{"formula": "RuIrGe2", "sg": "P4/mmm, No. 123", "xc": "PBEsol", "density of states N(E) averaged over approximately EF ± 0.2 eV [states/eV per atom]": 0.699, "average Fermi velocity [10⁵ m/s]": 3.797, "elastic stiffness c11 [GPa]": 237.5, "elastic stiffness c12 [GPa]": 280.4, "elastic stiffness c13 [GPa]": 184.8, "elastic stiffness c33 [GPa]": 329.8}
{"formula": "YScZn4", "sg": "C2/m, No. 12", "case": "same cell size and shape as YScAg4", "xc": "HSE06", "density of states N(E) averaged over approximately EF ± 0.2 eV [states/eV per atom]": 0.611}